Computed values

We ran DFT-r2SCAN on Pb$_3$Sn$_2$HgTe$_6$ (No. 6) (remark: doubtful: the average over energy may be far from the value at the Fermi level itself, and can even change the other way) and found that its mean density of states in a window of roughly ±0.4 eV centred on E$_F$ is 0.194 states/eV per atom. We ran DFT-r2SCAN on a neutral Ru-on-V antisite (next to 2 Ru and 6 V) in V7Ru (Im-3m) (32-atom cell) and found that its mean density of states in a window of roughly ±0.4 eV centred on E$_F$ is 1.170 states/eV per atom. We ran DFT-r2SCAN on the Ag$_\text{Cu}$ defect (next to 8 Al and 2 Ru) in RuIrCu$_2$Al$_8$ (No. 89) (1 of 8 replaced) and found that its mean density of states in a window of roughly ±0.4 eV centred on E$_F$ is 0.409 states/eV per atom. We ran DFT-HSE06 on TaRhCu2Ni2 (Imm2) and found that its mean density of states in a window of roughly ±0.4 eV centred on E$_F$ is 0.464 states/eV per atom, its shear modulus (VRH average) is 90.09 GPa, its modulus of elasticity (Hill average) is 238.2 GPa, its maximum zone-centre phonon frequency ω$_{max}$ of the modelled cell is 414.5 cm⁻¹, its TaRhNi$_4$–TaRhCu$_4$ mixing energy (F$\bar{4}$3m endmembers as reference) is 19.54 meV atom⁻¹ and its Poisson's ratio from the Hill-averaged bulk and shear moduli is 0.322. We ran MS1 on TaNbMoP$_3$ (No. 156) and found that its mean density of states in a window of roughly ±0.4 eV centred on E$_F$ is 0.341 states/eV per atom. When the Pd$_\text{Fe}^{×}$ defect (next to 8 Co and 4 Fe) in Fe$_3$Co$_7$Pd$_2$ (No. 47) (supercell size: 36 atoms) is calculated with r2SCAN+rVV10, the mean density of states in a window of roughly ±0.4 eV centred on E$_F$ is 0.725 states/eV per atom, the spin polarization ratio near the Fermi energy is -64.17 %, the cell spin magnetic moment is 64.26 Bohr magnetons and the highest spin magnetic moment among all atomic sites is 3.143 Bohr magnetons. When the Sb$_\text{Se}$ defect in MgAgSe$_2$O$_6$ (No. 12) (1 of 6 replaced) is calculated with DFT-HSE06 (remark: doubtful: the average over energy may be far from the value at the Fermi level itself, and can even change the other way), the mean density of states in a window of roughly ±0.4 eV centred on E$_F$ is 0.018 states/eV per atom. We ran r2SCAN+rVV10 on the V$_\text{Hf}^{×}$ defect (next to 12 Fe, 3 Hf and 1 Ta) in Hf$_2$ZrTaFe$_8$ (No. 156) (supercell size: 36 atoms) and found that its mean density of states in a window of roughly ±0.4 eV centred on E$_F$ is 0.623 states/eV per atom, its spin polarization ratio near the Fermi energy is -6.76 %, its cell spin magnetic moment is 43.9 Bohr magnetons and its highest spin magnetic moment among all atomic sites is 2.550 Bohr magnetons. We ran DFT-PBEsol on a neutral Cr vacancy in WMoCrC3 (P3m1) (24-atom cell) (remark: doubtful: the average over energy may be far from the value at the Fermi level itself, and can even change the other way) and found that its mean density of states in a window of roughly ±0.4 eV centred on E$_F$ is 0.371 states/eV per atom. When a neutral F vacancy (site 2 of 3) in K3Ag2F7 (Ccce) (24-atom cell) is calculated with vdW-DF-cx, the mean density of states in a window of roughly ±0.4 eV centred on E$_F$ is 0.262 states/eV per atom. When Zr$_3$AlN$_2$ (No. 194) is calculated with optPBE-vdW, the mean density of states in a window of roughly ±0.4 eV centred on E$_F$ is 0.452 states/eV per atom. We ran DFT-PBEsol on Sc substituting for Y in Y2Rh2In (C2/m) (1 in 12) (remark: doubtful: it relaxed to a cell whose proportions differ from the given one's by over 8%) and found that its mean density of states in a window of roughly ±0.4 eV centred on E$_F$ is 0.644 states/eV per atom.